When Ag6InSn [P4/mmm, No. 123] (biaxially strained by +3% in the (001) plane) is calculated with DFT-LDA, the lattice constant a is 5.960 Å, the lattice constant c is 3.947 Å, the density is 10.43 g/cm³, the mean distance to the nearest neighbour is 2.880 Å, the shortest distance from Sn to its first shell of neighbours is 2.902 Å and the longest distance from Sn to its first shell of neighbours is 2.980 Å.
When ordered Sc0.5Al0.5N [R-3m, No. 166] (under an applied pressure of 12 GPa) is calculated with GGA-PBEsol, the lattice constant a is 2.986 Å, the lattice constant c is 14.47 Å, the density is 4.456 g/cm³ and the mean distance to the nearest neighbour is 2.077 Å.
When CrN3TiZr [Imm2, No. 44] (biaxially strained by +0.5% in the (001) plane) is calculated with GGA-PBE, the lattice constant a is 3.090 Å, the lattice constant b is 4.418 Å, the lattice constant c is 9.120 Å, the density is 6.218 g/cm³, the mean distance to the nearest neighbour is 2.116 Å and the shortest distance from Cr to its first shell of neighbours is 2.075 Å.
We ran GGA-PBEsol on La2O7TaY [Cmmm, No. 65] and found that its lattice constant a is 7.440 Å, its lattice constant b is 10.93 Å, its lattice constant c is 3.905 Å, its density is 6.900 g/cm³, its mean distance to the nearest neighbour is 2.142 Å and its shortest distance from Y to its first shell of neighbours is 2.368 Å.
In experiments on unstrained Bi3TeSe2 (telluronevskite, P-3m1), a = 4.264, c = 23.25 Å. When Bi3TeSe2 [P-3m1] (-3% biaxial strain in the (0001) plane) is calculated with PBE+D3(BJ), the lattice constant a is 4.164 Å, the lattice constant c is 23.70 Å, the density is 8.516 g/cm³, the mean distance to the nearest neighbour is 2.946 Å, the shortest distance from Bi to its first shell of neighbours is 2.858 Å and the longest distance from Bi to its first shell of neighbours is 3.386 Å.
We ran GGA-PBE on a free-standing 2D crystal of CaCdCl4 and found that its lattice constant a is 4.031 Å, its lattice constant b is 6.927 Å, its mean distance to the nearest neighbour is 2.692 Å and its height between the outermost atoms is 2.857 Å.
We ran r²SCAN on Hf2O6Zr [I4/mmm, No. 139] and found that its lattice constant a is 3.573 Å, its lattice constant c is 15.16 Å, its density is 9.339 g/cm³, its mean distance to the nearest neighbour is 2.184 Å, its shortest distance from O to its first shell of neighbours is 2.182 Å and its longest distance from O to its first shell of neighbours is 2.197 Å.
We ran GGA-PBEsol on AlBiO6Sc2 [R3, No. 146] (-2% axial strain in the [0001] direction) and found that its lattice constant a is 5.367 Å, its lattice constant c is 14.03 Å, its density is 6.005 g/cm³, its mean distance to the nearest neighbour is 2.002 Å, its shortest distance from Al to its first shell of neighbours is 1.937 Å and its longest distance from Al to its first shell of neighbours is 1.974 Å.